{"formula": "low quartz (SiO2)", "case": "Al_Si-As_Si associate, net spin moment: 1 μB for charge +1, 0 μB for charge 0", "xc": "r2SCAN", "remark": "this method missed its lab check", "charge-state transition level (0/+) referenced to the VBM [eV]": 0.01, "charge-state transition level (0/+) under the CBM [eV]": 6.59}
{"formula": "C-type Y2O3", "case": "Sb_Y center, Y site in a shell of 6 O, mean radius 2.28 Å, charge states -3 and -4 with net moments of 1 μB and 0 μB respectively", "xc": "HSE06", "remark": "it has rearranged away from the named sites; one charge is never the lowest (negative U); the same atoms are lower as another defect", "charge-state transition level (4-/3-) referenced to the VBM [eV]": 5.01, "charge-state transition level (4-/3-) under the CBM [eV]": 0.65}
{"formula": "cristobalite-like GeSe2", "sg": "I-42d", "case": "Nb_Ge center", "xc": "G0W0 from r²SCAN + r²SCAN+rVV10 relaxation energies", "remark": "less sure for a partly filled d or f shell; not converged with the cell's size; not checked against measurements", "charge-state transition level (0/+) referenced to the VBM [eV]": 1.05}
{"formula": "4H-SiC", "sg": "P63mc", "case": "Nb on Si's site, in its lowest form at each charge", "xc": "DD-r²SCAN", "remark": "not checked against measurements", "charge-state transition level (0/+) referenced to the VBM [eV]": 2.22, "linear pressure coefficient of ε(+1/0) − E_VBM [meV/GPa]": 9, "pressure coefficient of the (+1/0) transition level relative to the conduction band, as depth below the CBM [meV/GPa]": -6}
{"formula": "GaAl7N8", "sg": "Cm", "case": "interstitial Pt, an ordered alloy", "xc": "G0W0 from r²SCAN + r²SCAN relaxation energies", "remark": "a lower state may be missing; spin-orbit coupling matters here, and is left out; less sure for a partly filled d or f shell; an unsure finite-size correction; a charge may not be stable; the host's gap may be too narrow; not converged with the cell's size; not checked against measurements", "charge-state transition level (2+/3+) referenced to the VBM [eV]": 0.87, "charge-state transition level (+/2+) referenced to the VBM [eV]": 1.25}
{"formula": "ferroelectric LiNbO3", "sg": "R3c", "case": "Co on Nb's site", "xc": "HSE06", "remark": "less sure for a partly filled d or f shell; an unsure finite-size correction; the carriers may be the host's own; a charge may not be stable; the host's gap is unsure; this method missed its lab check", "charge-state transition level (5+/6+) referenced to the VBM [eV]": 0.47, "charge-state transition level (5+/6+) under the CBM [eV]": 4.66}
{"formula": "As substituting for Ga in free-standing monolayer GaSe", "xc": "dielectric-dependent range-separated hybrid r²SCAN", "remark": "an unsure charge correction; such values missed their lab check", "charge-state transition level (2-/-) referenced to the VBM [eV]": 3.23, "charge-state transition level (2-/-) under the CBM [eV]": 0.51, "CTL (-1/-2) w.r.t. vacuum [eV]": -3.56}
{"formula": "sapphire (Al2O3)", "case": "F_O-Zr_Al associate, most stable geometry for each charge state", "xc": "r2SCAN", "remark": "the spin is unsure; not checked against measurements", "charge-state transition level (0/+) referenced to the VBM [eV]": 5.70, "linear pressure coefficient of ε(+1/0) − E_VBM [meV/GPa]": 20, "pressure coefficient of the (+1/0) transition level relative to the conduction band, as depth below the CBM [meV/GPa]": 30}
{"formula": "InAl3As4", "sg": "P-43m", "case": "Nb_Al center, ordered phase of the alloy", "xc": "r²SCAN with HSE06 band edges", "remark": "less sure for a partly filled d or f shell; a charge may not be stable", "charge-state transition level (+/2+) referenced to the VBM [eV]": 0.21, "charge-state transition level (+/2+) under the CBM [eV]": 1.94, "charge-state transition level (-/0) referenced to the VBM [eV]": 2.08, "charge-state transition level (-/0) under the CBM [eV]": 0.07}
{"formula": "GaAlSb2", "sg": "P-4m2", "case": "Sn_Al center, ordered phase of the alloy", "xc": "DD-RSH-CAM + a hydrogenic model with r²SCAN's band mass", "remark": "spin-orbit coupling matters here, and is left out; not converged with the cell's size; this method missed its lab check", "charge-state transition level (0/+) referenced to the VBM [eV]": 1.15, "charge-state transition level (0/+) under the CBM [eV]": 0.01}
{"formula": "MgZnO2", "sg": "Pmc21", "case": "Ir_Mg center, ordered phase of the alloy", "xc": "HSE06", "remark": "spin-orbit coupling matters here, and is left out; less sure for a partly filled d or f shell; a charge may not be stable; the host's gap may be too narrow", "charge-state transition level (-/0) referenced to the VBM [eV]": 3.78, "charge-state transition level (-/0) under the CBM [eV]": 0.09}
{"formula": "InAl3P4", "sg": "P-43m", "case": "interstitial Pt, an ordered alloy", "xc": "DD-RSH-CAM", "remark": "a lower state may be missing; spin-orbit coupling matters here, and is left out; less sure for a partly filled d or f shell; this method missed its lab check", "charge-state transition level (0/+) referenced to the VBM [eV]": 0.70, "charge-state transition level (0/+) under the CBM [eV]": 1.84}
{"formula": "In adatom on freestanding monolayer 1T-SnSe2", "xc": "dielectric-dependent range-separated hybrid r²SCAN", "remark": "a shallow level, mostly set by the cell's size; depends on the cell's size; such values missed their lab check", "charge-state transition level (0/+) referenced to the VBM [eV]": 1.58, "charge-state transition level (0/+) under the CBM [eV]": 0.78, "CTL (+1/0) w.r.t. vacuum [eV]": -5.46}
{"formula": "zinc-blende GaP", "sg": "F-43m", "case": "Rh on Ga's site", "xc": "DD-RSH-CAM", "remark": "less sure for a partly filled d or f shell", "charge-state transition level (0/+) referenced to the VBM [eV]": 0.47, "charge-state transition level (0/+) under the CBM [eV]": 1.85, "charge-state transition level (-/0) referenced to the VBM [eV]": 1.29, "charge-state transition level (-/0) under the CBM [eV]": 1.02, "charge-state transition level (2-/-) referenced to the VBM [eV]": 1.62, "charge-state transition level (2-/-) under the CBM [eV]": 0.69}
{"formula": "Sb_S point defect in suspended monolayer 1T-PtS2", "xc": "rev-vdW-DF2", "remark": "such values missed their lab check", "charge-state transition level (0/+) referenced to the VBM [eV]": 0.03, "charge-state transition level (0/+) under the CBM [eV]": 1.73, "CTL (+1/0) w.r.t. vacuum [eV]": -6.53, "charge-state transition level (-/0) referenced to the VBM [eV]": 0.94, "charge-state transition level (-/0) under the CBM [eV]": 0.82, "CTL (0/-1) w.r.t. vacuum [eV]": -5.62}
{"formula": "MgZn7Se8", "sg": "F-43m", "case": "Sb_Zn center, ordered-alloy cell, site 4b, Se coordination number 4, mean interatomic distance to these Se atoms 2.47 Å", "xc": "DD-RSH-CAM", "charge-state transition level (-/0) referenced to the VBM [eV]": 2.86, "charge-state transition level (-/0) under the CBM [eV]": 0.34}
{"formula": "zinc-blende GaAs", "sg": "F-43m", "case": "Se on As's site next to a vacancy of Ga, in its lowest form at each charge", "xc": "HSE06", "remark": "the spin is unsure", "charge-state transition level (-/0) referenced to the VBM [eV]": 0.27, "linear pressure coefficient of ε(0/-1) − E_VBM [meV/GPa]": -7, "pressure coefficient of the (0/-1) transition level relative to the conduction band, as depth below the CBM [meV/GPa]": 124}
{"formula": "zincblende ZnS", "sg": "F-43m", "case": "Ni_Zn center", "xc": "HSE06", "remark": "less sure for a partly filled d or f shell; the host's gap may be too narrow; this method missed its lab check", "charge-state transition level (-/0) referenced to the VBM [eV]": 2.29, "charge-state transition level (-/0) under the CBM [eV]": 1.09, "experimental value": "ZnS (phase not stated): defect level above the valence band 2.46 eV (for Ni, acceptor (-/0), substitutional on cation site)"}
{"formula": "an extra Mo atom in amorphous MgAl2O4", "case": "mean over cells' lowest sites", "xc": "DD-PBE0 on r²SCAN geometries", "remark": "not checked against measurements; a learned potential made the glass", "charge-state transition level (3+/4+) referenced to the VBM [eV]": 3.19, "charge-state transition level (2+/3+) referenced to the VBM [eV]": 4.36, "charge-state transition level (+/2+) referenced to the VBM [eV]": 4.67, "charge-state transition level (0/+) referenced to the VBM [eV]": 5.61}
{"formula": "wurtzite GaN", "sg": "P63mc", "case": "P on N's site next to interstitial F, net spin 1 μB at charge 0 and 0 μB at charge -1", "xc": "r2SCAN", "remark": "one charge is never the lowest (negative U); this method missed its lab check", "charge-state transition level (-/0) referenced to the VBM [eV]": 0.73, "charge-state transition level (-/0) under the CBM [eV]": 1.63}
{"formula": "YAl3N4", "sg": "Cm", "case": "Cd_Al center, ordered alloy, Wyckoff position 2a, coordinated by 4 N at an average distance of 1.96 Å", "xc": "r²SCAN with HSE06 band edges + a polaron self-interaction correction", "remark": "may be too deep; the host's gap may be too narrow; this method missed its lab check", "charge-state transition level (-/0) referenced to the VBM [eV]": 0.76, "charge-state transition level (-/0) under the CBM [eV]": 2.95}
{"formula": "InGaZnO4", "sg": "P2/m", "case": "W_In-O_i associate, cation-ordered structure, In site coordinated by 6 O, average distance 2.19 Å, total magnetic moment 1 μB for q = +2 and 0 μB for q = +1, metastable configuration for q = +2", "xc": "DD-r²SCAN", "remark": "one charge is never the lowest (negative U)", "charge-state transition level (+/2+) referenced to the VBM [eV]": 1.13, "charge-state transition level (+/2+) under the CBM [eV]": 2.95}
{"formula": "HfZrO4", "sg": "P-1", "case": "Li_Hf center, ordered phase of the alloy", "xc": "HSE06", "remark": "the host's gap may be too narrow", "charge-state transition level (3-/-) referenced to the VBM [eV]": 1.71, "charge-state transition level (3-/-) under the CBM [eV]": 3.74}
{"formula": "c-Si", "case": "Ga_Si-Ni_i associate, net spin moment: 1 μB for charge 0, 0 μB for charge -1", "xc": "r2SCAN", "remark": "this method missed its lab check", "charge-state transition level (-/0) referenced to the VBM [eV]": 0.37, "charge-state transition level (-/0) under the CBM [eV]": 0.41}
{"formula": "c-BP", "case": "Ag_B center", "xc": "DD-RSH-CAM", "remark": "less sure for a partly filled d or f shell", "charge-state transition level (0/+) referenced to the VBM [eV]": 0.61, "charge-state transition level (0/+) under the CBM [eV]": 1.34, "charge-state transition level (-/0) referenced to the VBM [eV]": 1.12, "charge-state transition level (-/0) under the CBM [eV]": 0.83}
{"formula": "zincblende AlSb", "case": "I_Sb center", "xc": "HSE06", "remark": "spin-orbit coupling matters here, and is left out", "charge-state transition level (0/2+) referenced to the VBM [eV]": 1.19, "charge-state transition level (0/2+) under the CBM [eV]": 0.56}
{"formula": "YAG (Y3Al5O12)", "sg": "Ia-3d", "case": "Ca_Y center", "xc": "DD-RSH-CAM", "remark": "a lower state may be missing; a charge may not be stable; the carriers may be the host's own; the host's gap may be too wide; this method missed its lab check", "charge-state transition level (0/+) referenced to the VBM [eV]": 1.87, "charge-state transition level (0/+) under the CBM [eV]": 6.21}
{"formula": "monoclinic ZrO2", "sg": "P21/c", "case": "Pd on Zr's site, net spin 1 μB at charge -1 and 0 μB at charge -2, in a metastable form at charge -1", "xc": "DD-r²SCAN", "charge-state transition level (2-/-) referenced to the VBM [eV]": 2.26, "charge-state transition level (2-/-) under the CBM [eV]": 3.75}
{"formula": "zincblende InP", "sg": "F-43m", "case": "Ni_In center, most stable geometry for each charge state", "xc": "HSE06", "charge-state transition level (-/0) referenced to the VBM [eV]": 0.21, "linear pressure coefficient of ε(0/-1) − E_VBM [meV/GPa]": 19, "pressure coefficient of the (0/-1) transition level relative to the conduction band, as depth below the CBM [meV/GPa]": 70, "experimental value": "InP (F-43m): defect level above the valence band 0.48 eV (for Ni, first acceptor, isolated substitutional, DLTS)"}
{"formula": "monoclinic HfO2", "sg": "P21/c", "case": "S_O-V_O associate, 3-fold Hf-coordinated O site (mean distance 2.08 Å) and 3-fold Hf-coordinated O site (mean distance 2.08 Å), total magnetic moment 0 μB for q = +2 and 1 μB for q = +1, metastable configuration for q = +1", "xc": "DD-r²SCAN", "remark": "it has rearranged away from the named sites", "charge-state transition level (+/2+) referenced to the VBM [eV]": 4.81, "charge-state transition level (+/2+) under the CBM [eV]": 1.77}
{"formula": "Zn on Hf's site in free-standing monolayer 1T-HfS2", "xc": "dielectric-dependent range-separated hybrid r²SCAN", "remark": "one charge is never the lowest in HSE06 (negative U); such values missed their lab check", "charge-state transition level (-/0) referenced to the VBM [eV]": 1.78, "charge-state transition level (-/0) under the CBM [eV]": 1.28, "CTL (0/-1) w.r.t. vacuum [eV]": -5.72, "charge-state transition level (2-/-) referenced to the VBM [eV]": 1.26, "charge-state transition level (2-/-) under the CBM [eV]": 1.80, "CTL (-1/-2) w.r.t. vacuum [eV]": -6.24}
{"formula": "cassiterite (SnO2)", "case": "Nb_Sn-Zn_Sn associate, most stable geometry for each charge state", "xc": "HSEsol", "remark": "not checked against measurements", "charge-state transition level (-/0) referenced to the VBM [eV]": 0.81, "linear pressure coefficient of ε(0/-1) − E_VBM [meV/GPa]": -2, "pressure coefficient of the (0/-1) transition level relative to the conduction band, as depth below the CBM [meV/GPa]": 56}